triclinic Rb2AgAsS4 (P-1, No. 2), neutral V_{Rb} defect (8-fold site), 32-atom simulation cell by DFT-r2SCAN → average nearest-neighbor outward relaxation at the defect site 0.056 Å, maximum displacement of a host atom from its unrelaxed position 0.557 Å
Ta2MoRh9 (P4/mmm), neutral Mo vacancy, 48-atom cell by DFT-r2SCAN → average nearest-neighbor outward relaxation at the defect site 0.011 Å, maximum displacement of a host atom from its unrelaxed position 0.088 Å
Ca2Pt2GaSn3 (Cm), neutral Ca-on-Pt antisite (next to 3 Ca, 2 Ga and 4 Sn), 32-atom cell by DFT-r2SCAN → average nearest-neighbor outward relaxation at the defect site 0.190 Å, maximum displacement of a host atom from its unrelaxed position 0.461 Å
monoclinic FeMn2S4 (Cm, No. 8), neutral V_{Mn} defect (4-fold site), 28-atom simulation cell by DFT-PBEsol → average nearest-neighbor outward relaxation at the defect site -0.102 Å, maximum displacement of a host atom from its unrelaxed position 0.361 Å
triclinic Hf3Ge (P1, No. 1), neutral V_{Hf} defect (next to 4 Ge), 32-atom simulation cell by DFT-r2SCAN → average nearest-neighbor outward relaxation at the defect site -0.012 Å, maximum displacement of a host atom from its unrelaxed position 0.173 Å
orthorhombic NiCuSn2 (Pmma, No. 51), neutral V_{Ni} defect, 32-atom simulation cell by DFT-r2SCAN → average nearest-neighbor outward relaxation at the defect site -0.086 Å, maximum displacement of a host atom from its unrelaxed position 0.318 Å
monoclinic In2GaAs3 (P21, No. 4), neutral Ga_{In} defect (site 1 of 2), 24-atom simulation cell by DFT-r2SCAN → average nearest-neighbor outward relaxation at the defect site -0.124 Å, maximum displacement of a host atom from its unrelaxed position 0.150 Å
orthorhombic Nb14WRh (Cmmm, No. 65), neutral V_{Nb} defect (site 2 of 6), 32-atom simulation cell by DFT-r2SCAN → average nearest-neighbor outward relaxation at the defect site -0.050 Å, maximum displacement of a host atom from its unrelaxed position 0.057 Å
triclinic Cd3ZnS3Te (P1, No. 1), neutral V_{Te} defect (next to 2 Cd and 2 Zn), 32-atom simulation cell by DFT-r2SCAN → average nearest-neighbor outward relaxation at the defect site -0.127 Å, maximum displacement of a host atom from its unrelaxed position 0.853 Å
tetragonal Zr5Ag (P4/mmm, No. 123), neutral V_{Zr} defect (site 1 of 3), 24-atom simulation cell by DFT-r2SCAN → average nearest-neighbor outward relaxation at the defect site -0.022 Å, maximum displacement of a host atom from its unrelaxed position 0.056 Å
MgHfRh4Zn2 (P4/mmm), neutral Mg vacancy, 32-atom cell by DFT-PBEsol → average nearest-neighbor outward relaxation at the defect site -0.089 Å, maximum displacement of a host atom from its unrelaxed position 0.089 Å
Ge7Si3 (Cm), neutral Si-on-Ge antisite (site 4 of 7), 30-atom cell by DFT-r2SCAN → average nearest-neighbor outward relaxation at the defect site -0.038 Å, maximum displacement of a host atom from its unrelaxed position 0.040 Å
monoclinic Ti2Mo6CN3 (C2, No. 5), neutral V_{N} defect (next to 6 Mo), 36-atom simulation cell by DFT-r2SCAN → average nearest-neighbor outward relaxation at the defect site -0.085 Å, maximum displacement of a host atom from its unrelaxed position 0.301 Å
monoclinic PtSeTe (P21/m, No. 11), neutral Pt_{Se} defect, 24-atom simulation cell by DFT-PBEsol → average nearest-neighbor outward relaxation at the defect site -0.037 Å, maximum displacement of a host atom from its unrelaxed position 0.385 Å
tetragonal GaAl4P2As3 (I-4m2, No. 119), neutral Ga_{Al} defect (next to 2 As and 2 P), 50-atom simulation cell by DFT-HSE06 → average nearest-neighbor outward relaxation at the defect site 0.003 Å, maximum displacement of a host atom from its unrelaxed position 0.006 Å
monoclinic Cd2Hg2SSe3 (Pm, No. 6), neutral V_{Se} defect (site 3 of 3), 32-atom simulation cell by DFT-r2SCAN → average nearest-neighbor outward relaxation at the defect site -0.191 Å, maximum displacement of a host atom from its unrelaxed position 1.692 Å
Y7Rh3 (P63mc), neutral Y vacancy (site 2 of 3), 40-atom cell by DFT-r2SCAN → average nearest-neighbor outward relaxation at the defect site 0.008 Å, maximum displacement of a host atom from its unrelaxed position 0.142 Å
tetragonal SrZn2GeSi (I4mm, No. 107), neutral V_{Sr} defect, 25-atom simulation cell by DFT-r2SCAN → average nearest-neighbor outward relaxation at the defect site -0.040 Å, maximum displacement of a host atom from its unrelaxed position 0.082 Å
monoclinic InAlSb2 (Pm, No. 6), neutral V_{Al} defect (site 1 of 3), 48-atom simulation cell by DFT-r2SCAN → average nearest-neighbor outward relaxation at the defect site -0.271 Å, maximum displacement of a host atom from its unrelaxed position 0.613 Å
TiMo5Al2 (R-3m), neutral Al vacancy, 32-atom cell by DFT-r2SCAN (remark: doubtful: a label or description may not fit the structure that was computed) → average nearest-neighbor outward relaxation at the defect site -0.164 Å
cubic TaFe4Au (F-43m, No. 216), neutral V_{Au} defect, 24-atom simulation cell by DFT-r2SCAN → average nearest-neighbor outward relaxation at the defect site -0.035 Å, maximum displacement of a host atom from its unrelaxed position 0.050 Å
Na2SO3 (P-3), neutral Na-on-S antisite, 36-atom cell by DFT-r2SCAN → average nearest-neighbor outward relaxation at the defect site -0.018 Å, maximum displacement of a host atom from its unrelaxed position 0.506 Å
Hf3Ti7Ga3Sb3 (P-62m), neutral Sb-on-Hf antisite, 32-atom cell by DFT-r2SCAN → average nearest-neighbor outward relaxation at the defect site 0.031 Å, maximum displacement of a host atom from its unrelaxed position 0.086 Å
orthorhombic Ba5SbP2 (Fmmm, No. 69), neutral V_{Sb} defect, 32-atom simulation cell by DFT-r2SCAN → average nearest-neighbor outward relaxation at the defect site 0.081 Å, maximum displacement of a host atom from its unrelaxed position 0.647 Å